DFT results

a single Mo adatom on Cu(111) with Ag in a quarter of its top layer by PBEsol (remark: not checked against measurements; the added element's arrangement is assumed) → hopping diffusion barrier in the easiest direction 0.398 eV
single Mo adatom on Nb(1 ML, pseudomorphic)/Ta(110) by PBEsol (remark: not checked against measurements; the added element's arrangement is assumed) → hopping diffusion barrier in the easiest direction 0.437 eV